DFT results

1. amorphous oxide with a metal composition of In:Ga:Zn = 2:1:1, Zn atom (bonded to 4 O; 2.26 Å from the defect) at interstitial H (charge -1; as a hydroxyl; nearest metals Ga at 2.2 Å, Zn at 2.3 Å, In at 2.4 Å, In at 3.0 Å and In at 3.0 Å): HSE06 on r2SCAN geometries (remark: such values missed their lab check; a learned potential made the glass; it may ionize in a larger cell; metals trap two of the electrons, and in HSE06 such forms are almost never as stable as charge +1) quadrupole coupling C_Q of ⁶⁷Zn 17.0 MHz
2. amorphous oxide with a metal composition of In:Ga:Zn = 1:3:6, Zn atom (bonded to 4 O; 3.70 Å from the defect) at an O vacancy (charge +2; the missing O was bonded to 2 Ga and 2 Zn; nearest metals Zn at 2.1 Å, Ga at 2.5 Å, Zn at 2.5 Å, Ga at 3.3 Å and Ga at 3.3 Å): LAK on r2SCAN geometries (remark: such values missed their lab check; a learned potential made the glass; includes a lasting rearrangement of the glass) quadrupole coupling C_Q of ⁶⁷Zn 14.5 MHz
3. low-density a-InGaZnO$_4$ (ρ = 4.75 g/cm³), Zn atom (bonded to 4 O; 3.71 Å from the defect) at an O vacancy with one H 4.1 Å away (charge +1; as H on metal; the missing O was bonded to 2 Ga and 1 Zn; the metals nearest to the vacant site are Zn at 2.0 Å, Ga at 2.5 Å, Ga at 3.3 Å, In at 3.6 Å and In at 3.7 Å): DFT (r2SCAN) (remark: such values missed their lab check; a learned potential made the glass; includes a lasting rearrangement of the glass; the sign means little, as η is near 1) quadrupole coupling C_Q of ⁶⁷Zn -28.3 MHz, field-gradient asymmetry η 0.92
4. a-InZnO (In:Zn = 1:5), Zn atom (bonded to 4 O; 2.12 Å from the defect) at an O vacancy (charge +2; the missing O was bonded to 4 Zn; nearest metals Zn at 1.9 Å, Zn at 2.0 Å, Zn at 2.1 Å, Zn at 2.9 Å and Zn at 3.3 Å): HSE06 on r2SCAN geometries (remark: such values missed their lab check; a learned potential made the glass) quadrupole coupling C_Q of ⁶⁷Zn -10.2 MHz
5. amorphous In-Ga-Zn oxide (In:Ga:Zn = 2:3:1), Zn atom (bonded to 5 O; 3.46 Å from the defect) at an O vacancy (charge 0; the missing O was bonded to 1 In and 2 Ga; nearest metals Ga at 1.7 Å, Ga at 1.8 Å, In at 2.6 Å, In at 3.2 Å and Zn at 3.5 Å): HSE06 on r2SCAN geometries (remark: such values missed their lab check; a learned potential made the glass) quadrupole coupling C_Q of ⁶⁷Zn -24.7 MHz
6. a-GaZnO (Ga:Zn = 1:5), Zn atom (bonded to 4 O at 1.91 to 2.18 Å), pristine structure from quench run 4: r2SCAN with semicore states (remark: such values missed their lab check; a learned potential made the glass; the sign means little, as η is near 1) quadrupole coupling C_Q of ⁶⁷Zn 25.7 MHz
7. amorphous In-Ga-Zn oxide (In:Ga:Zn = 1:2:1), Zn atom (bonded to 4 O; 3.41 Å from the defect) at an O vacancy holding two H (charge 0; as two H on metals; the missing O was bonded to 2 In, 1 Ga and 1 Zn; nearest metals Zn at 2.1 Å, In at 2.2 Å, Ga at 2.3 Å, In at 2.4 Å and In at 3.3 Å): HSE06 on r2SCAN geometries (remark: such values missed their lab check; a learned potential made the glass) quadrupole coupling C_Q of ⁶⁷Zn 15.9 MHz
8. a-GaZnO (Ga:Zn = 1:2), Zn atom (bonded to 5 O; 3.38 Å from the defect) at an O vacancy (charge 0; the missing O was bonded to 1 Ga and 2 Zn; nearest metals Ga at 1.5 Å, Zn at 1.5 Å, Zn at 2.1 Å, Ga at 3.2 Å and Zn at 3.4 Å): HSE06 on r2SCAN geometries (remark: such values missed their lab check; a learned potential made the glass) quadrupole coupling C_Q of ⁶⁷Zn -24.1 MHz
9. amorphous Ga-Zn oxide (Ga:Zn = 1:1), Zn atom (with a share of the trapped electrons; neighbours O at 1.89, 1.93 and 2.18 Å; nearest metal Ga at 2.40 Å; 4.86 Å from the defect) at interstitial H (charge -1; as a hydroxyl; nearest metals Zn at 2.4 Å, Ga at 2.4 Å, Zn at 2.4 Å, Zn at 2.6 Å and Ga at 3.2 Å): DFT (r2SCAN) (remark: such values missed their lab check; a learned potential made the glass; metals trap two of the electrons; includes a lasting rearrangement of the glass) quadrupole coupling C_Q of ⁶⁷Zn 27.7 MHz, field-gradient asymmetry η 0.35
10. amorphous oxide with a metal composition of In:Ga:Zn = 2:1:3, Zn atom (bonded to 4 O; 3.89 Å from the defect) at an O vacancy (charge +2; the missing O was bonded to 2 In and 1 Zn; nearest metals Zn at 2.3 Å, In at 2.3 Å, In at 2.8 Å, In at 3.1 Å and In at 3.2 Å): HSE06 on r2SCAN geometries (remark: such values missed their lab check; a learned potential made the glass) quadrupole coupling C_Q of ⁶⁷Zn 10.0 MHz
11. a-GaZnO (Ga:Zn = 2:1), Zn atom (bonded to 4 O; 3.99 Å from the defect) at interstitial H (charge -1; as H on metal; nearest metals Zn at 1.7 Å, Ga at 1.7 Å, Ga at 3.2 Å, Ga at 3.3 Å and Ga at 3.4 Å): LAK on r2SCAN geometries (remark: such values missed their lab check; a learned potential made the glass; usually not the lowest form at this charge; includes a lasting rearrangement of the glass) quadrupole coupling C_Q of ⁶⁷Zn 21.1 MHz
12. amorphous oxide with a metal composition of In:Ga:Zn = 5:1:6, Zn atom (bonded to 5 O; to 6 O without the defect; 2.67 Å from the defect) at an O vacancy holding one H (charge +1; as H on metal; the missing O was bonded to 2 In and 2 Zn; nearest metals In at 1.8 Å, In at 2.1 Å, Zn at 2.4 Å, Zn at 2.7 Å and Zn at 2.9 Å): LAK on r2SCAN geometries (remark: such values missed their lab check; a learned potential made the glass; includes a lasting rearrangement of the glass) quadrupole coupling C_Q of ⁶⁷Zn -20.7 MHz
13. amorphous oxide with a metal composition of In:Ga:Zn = 1:1:4, Zn atom (bonded to 5 O; 2.59 Å from the defect) at an O vacancy holding two H (charge +2; as one H on metal and a hydroxyl; the missing O was bonded to 2 In and 2 Zn; nearest metals In at 1.9 Å, Zn at 2.1 Å, Zn at 2.2 Å, Ga at 3.1 Å and In at 3.2 Å): DFT (r2SCAN) (remark: such values missed their lab check; a learned potential made the glass) quadrupole coupling C_Q of ⁶⁷Zn 17.6 MHz, field-gradient asymmetry η 0.54
14. a-InZnO (In:Zn = 1:1), Zn atom (bonded to 4 O; 3.39 Å from the defect) at an O vacancy (charge +2; the missing O was bonded to 2 In and 2 Zn; nearest metals Zn at 2.1 Å, Zn at 2.2 Å, In at 2.3 Å, In at 2.8 Å and In at 3.3 Å): HSE06 on r2SCAN geometries (remark: such values missed their lab check; a learned potential made the glass) quadrupole coupling C_Q of ⁶⁷Zn 17.5 MHz
15. a-InZnO (In:Zn = 1:3), Zn atom (bonded to 4 O; 3.62 Å from the defect) at an O vacancy (charge +2; the missing O was bonded to 4 Zn; nearest metals Zn at 1.5 Å, Zn at 1.9 Å, Zn at 2.8 Å, Zn at 2.9 Å and Zn at 3.0 Å): DFT (r2SCAN) (remark: such values missed their lab check; a learned potential made the glass; includes a lasting rearrangement of the glass) quadrupole coupling C_Q of ⁶⁷Zn -7.9 MHz, field-gradient asymmetry η 0.60
16. amorphous In-Ga-Zn oxide (In:Ga:Zn = 3:1:1), Zn atom (bonded to 5 O; 2.21 Å from the defect) at an O vacancy (charge +2; the missing O was bonded to 2 In and 2 Zn; nearest metals Zn at 2.2 Å, In at 2.5 Å, Zn at 2.6 Å, In at 2.7 Å and Zn at 3.6 Å): LAK on r2SCAN geometries (remark: such values missed their lab check; a learned potential made the glass) quadrupole coupling C_Q of ⁶⁷Zn 33.9 MHz
17. a-InZnO (In:Zn = 1:2), Zn atom (with a share of the trapped electrons; neighbours O at 1.98, 2.03 and 2.04 Å; nearest metal Zn at 2.35 Å; 2.24 Å from the defect) at interstitial H (charge -1; as a hydroxyl; nearest metals Zn at 2.2 Å, In at 2.5 Å, Zn at 2.5 Å, Zn at 2.6 Å and Zn at 2.7 Å): HSE06 on r2SCAN geometries (remark: such values missed their lab check; a learned potential made the glass; it may ionize in a larger cell; metals trap two of the electrons, and in HSE06 such forms are almost never as stable as charge +1; includes a lasting rearrangement of the glass) quadrupole coupling C_Q of ⁶⁷Zn -13.3 MHz, field-gradient asymmetry η 0.80
18. amorphous oxide with a metal composition of In:Ga:Zn = 1:4:1, Zn atom (bonded to 5 O; to 4 O without the defect; 2.48 Å from the defect) at an O vacancy with one H 2.5 Å away (charge +1; as H on metal; the missing O was bonded to 3 Ga; the metals nearest to the vacant site are Ga at 1.8 Å, Ga at 2.2 Å, Ga at 2.3 Å, Zn at 2.8 Å and Ga at 3.1 Å): DFT (r2SCAN) (remark: such values missed their lab check; a learned potential made the glass; the sign means little, as η is near 1) quadrupole coupling C_Q of ⁶⁷Zn 6.6 MHz, field-gradient asymmetry η 0.93
19. a-InZnO (In:Zn = 5:1), Zn atom (bonded to 4 O; 2.38 Å from the defect) at interstitial H (charge +1; as a hydroxyl; nearest metals Zn at 2.4 Å, In at 2.7 Å, In at 2.8 Å, In at 3.0 Å and In at 3.5 Å): LAK on r2SCAN geometries (remark: such values missed their lab check; a learned potential made the glass; the sign means little, as η is near 1) quadrupole coupling C_Q of ⁶⁷Zn -16.4 MHz
20. amorphous oxide with a metal composition of In:Ga:Zn = 2:1:2, Zn atom (bonded to 4 O at 1.92 to 2.04 Å), pristine structure from quench run 7: r2SCAN with semicore states (remark: such values missed their lab check; a learned potential made the glass) quadrupole coupling C_Q of ⁶⁷Zn -7.3 MHz
21. amorphous In-Ga-Zn oxide (In:Ga:Zn = 3:2:1), Zn atom (bonded to 4 O and 1 H; to 4 O without the defect; 1.96 Å from the defect) at an O vacancy holding one H (charge +1; as H on metal; the missing O was bonded to 2 In, 1 Ga and 1 Zn; nearest metals Ga at 1.9 Å, Zn at 2.1 Å, In at 2.3 Å, In at 2.7 Å and In at 3.2 Å): DFT (r2SCAN) (remark: such values missed their lab check; a learned potential made the glass) quadrupole coupling C_Q of ⁶⁷Zn 20.6 MHz, field-gradient asymmetry η 0.58